DFT results

We ran PBEsol on HSE06 geometries on Mn_Ga in GaP (charge 0, spin 2, about C3v symmetry, nucleus: Mn with 4 P at 2.40 to 2.42 Å, part of the defect and with the most spin) (remark: transition-metal guests' couplings missed their lab check; the orbital term is left out, and may be large) and found that its isotropic part of the manganese-55 hyperfine interaction is -56.3 MHz and its axial hyperfine constant b(⁵⁵Mn) (A∥ = A_iso + 2b) is -8.74 MHz.

When In_Ga–Mn_Ga in GaN (charge -1, spin 5/2, about Cs symmetry, nucleus: Mn with 4 N at 2.06 to 2.07 Å, part of the defect and with the most spin) is calculated with r²SCAN on HSE06 geometries (remark: transition-metal guests' couplings missed their lab check; the orbital term is left out, and may be large), the isotropic part of the manganese-55 hyperfine interaction is -73.9 MHz and the axial hyperfine constant b(⁵⁵Mn) (A∥ = A_iso + 2b) is 0.24 MHz.